crystal  system  theory  remark  result
surface reaction AlF$_{3}$_ads → AlF$_{2}$_ads + F_ads on RhAl(110), Al/Rh termination  -  rev-vdW-DF2  this method missed its lab check  E$_{a}$ from the adsorbed reactant 0.66 eV; apparent activation energy relative to the gas-phase reactant -1.36 eV
Ru(0001) with a (2×2) overlayer of 0.25 ML O in hcp hollow sites  reaction RuCp2 → Ru(C5H5)* + C5H5* (RuCp2 = bis(cyclopentadienyl)ruthenium), slab cell with a surface area of 1.01 nm²  optB88-vdW//r²SCAN+rVV10  not checked against measurements  energy of the adsorbed products relative to the separated reactants, with surface annealing -1.22 eV